CuZn$_2$GaSe$_4$ [#160], neutral point defect V$_\text{Ga}$, 32-atom cell, from the pure elements by PET-OMAD-S (machine-learned potential) => energy of formation -0.05 eV
Mg3Y3IrAgCu [P3], neutral Mg-on-Y antisite, 27-atom cell, from the pure elements by SevenNet-0 (machine-learned potential) => energy of formation 0.74 eV
Cd7HgS8 [P3m1], neutral S vacancy (site 8 of 8), 48-atom cell, from the pure elements by PET-OMat-S (machine-learned potential) => energy of formation 1.94 eV
W$_2$IrCo [#123], neutral point defect Ir$_\text{Co}$, 32-atom cell, from the pure elements by hybrid DFT (HSE06) (remark: doubtful: it includes the strain energy of another functional's geometry) => energy of formation -1.54 eV
Ag$_9$In$_2$Ga [#123], neutral point defect In$_\text{i}$, 24-atom cell, from the pure elements by DFT (PBEsol) (remark: doubtful) => energy of formation 3.61 eV
ordered Mg$_{1.5}$Cd$_{0.5}$SnO$_4$ [#12], neutral point defect V$_\text{Sn}$, 28-atom cell, from the pure elements by DFT (PBEsol) => energy of formation 10.21 eV
CrAu$_5$ [#65], neutral point defect Cr$_\text{Au}$ (site 2 of 3), 24-atom cell, Au-rich by DFT (r2SCAN) (remark: doubtful: the run may have ended in a false, metastable or unconverged electronic or spin state) => energy of formation 0.75 eV
ordered In$_{0.4}$Al$_{0.6}$As$_{0.6}$Sb$_{0.4}$ [#44], neutral point defect V$_\text{Sb}$ (next to 4 In), 50-atom cell, from the pure elements by DFT (PBEsol) => energy of formation 0.92 eV
Cu$_3$TaS$_3$Te [#160], neutral point defect V$_\text{S}$, 32-atom cell, from the pure elements by DFT (PBEsol) => energy of formation 4.15 eV
LaY$_3$O$_6$ [#146], neutral point defect V$_\text{Y}$ (site 1 of 3), 30-atom cell, from the pure elements by DFT (PBEsol) => energy of formation 13.41 eV
Mg$_2$Zn$_5$STe$_6$ [#160], neutral point defect V$_\text{Te}$ (site 2 of 6), 42-atom cell, from the pure elements by r²SCAN+rVV10 (remark: doubtful: it includes the strain energy of another functional's geometry) => energy of formation 3.14 eV
Cd$_5$ZnSeTe$_5$ [#8], neutral point defect Cu$_\text{i}$, 36-atom cell, from the pure elements by MS0 (remark: doubtful: it includes the strain energy of another functional's geometry) => energy of formation 1.63 eV
LaCu$_5$ [#216], neutral point defect H$_\text{i}$, 24-atom cell, La-rich by SCAN+rVV10 (remark: doubtful: it includes the strain energy of another functional's geometry) => energy of formation -0.17 eV
ordered ZnS$_{0.125}$Se$_{0.875}$ [#8], neutral point defect S$_\text{Se}$ (site 5 of 5), 32-atom cell, from the pure elements by hybrid DFT (HSE06) => energy of formation -0.16 eV
Ti$_2$Rh$_6$B [#225], neutral point defect V$_\text{Ti}$, 36-atom cell, from the pure elements by MACE-MPA-0 (machine-learned potential) => energy of formation 4.28 eV
Pd$_2$GeO$_6$, neutral point defect V$_\text{O}$ (next to 3 Pd) in a sheet, 27-atom cell, from the pure elements by DFT (r2SCAN) => energy of formation 1.81 eV
MgMn$_2$Pd$_5$ [#139], neutral point defect V$_\text{Pd}$ (next to 2 Mg, 4 Mn and 6 Pd), 32-atom cell, from the pure elements by hybrid DFT (HSE06) (remark: doubtful: it includes the strain energy of another functional's geometry) => energy of formation 1.84 eV
Sc$_2$PbZrO$_6$ [#146], neutral point defect V$_\text{Zr}$, 70-atom cell, from the pure elements by DFT (PBEsol) => energy of formation 11.85 eV
Pd$_3$AuSn$_2$Sb$_6$ [#148], neutral point defect Pd$_\text{i}$, 24-atom cell, from the pure elements by SevenNet-0 (machine-learned potential) => energy of formation -0.17 eV
Cu3VS4 [I-42m], neutral Cu vacancy (site 1 of 2), 32-atom cell, from the pure elements by revTPSS (remark: doubtful: it includes the strain energy of another functional's geometry) => energy of formation 0.46 eV
HfIr2Zn [Fm-3m], neutral Zn vacancy, 32-atom cell, from the pure elements by LDA+SOC (remark: doubtful: it includes the strain energy of another functional's geometry) => energy of formation 2.71 eV
AgInGa$_2$ [#123], neutral point defect Ag$_\text{In}$, 32-atom cell, from the pure elements by DFT (r2SCAN) => energy of formation 0.12 eV
Sc$_4$InC$_2$S [#187], neutral point defect N$_\text{i}$, 32-atom cell, from the pure elements by MS-PBEl (remark: doubtful: it includes the strain energy of another functional's geometry) => energy of formation 0.08 eV
LaCoC [#131], neutral point defect V$_\text{C}$, 24-atom cell, from the pure elements by DFT (PBEsol) => energy of formation 1.57 eV